## NaCl-type HfC, -3% equibiaxial strain in (001), other strain components zero
DFT-PBE results
mean distance to the nearest neighbour: 2.256 Å
shortest distance from C to its first shell of neighbours: 2.256 Å
longest distance from C to its first shell of neighbours: 2.326 Å

## Pb3CuZr5 (#193)
DFT-PBE results
lattice constant a: 8.784 Å
lattice constant c: 5.956 Å
density: 9.524 g/cm³
mean distance to the nearest neighbour: 2.866 Å
shortest distance from Cu to its first shell of neighbours: 2.712 Å
longest distance from Cu to its first shell of neighbours: 2.978 Å

## AlB2-type TiB2 (#191)
vdW-DF-cx results
remark: without LO-TO splitting
highest zone-center phonon: 888 cm⁻¹

## Si7C3 (R3m)
BLYP results
volume: 14.8 Å³ per atom

## Al2Ru (#139), at 5 GPa
DFT-PBEsol results
change in volume: -2.594 %

## SnZn2GeN4 (#7), +1% uniaxial strain parallel to [100]
DFT-PBEsol results
longest distance from Ge to its first shell of neighbours: 1.904 Å
mean transverse strain: -0.222 %

## Sn2PbBaO6 (#123), biaxially strained by -1.6% in the (001) plane
DFT-PBE results
electron effective mass: 0.22 electron masses

## PbHfBa2O6 (#123)
DFT-PBE results
remark: doubtful: the gap is so narrow that the bands may be inverted
hole mass (harmonic mean over directions): 1.683 m_e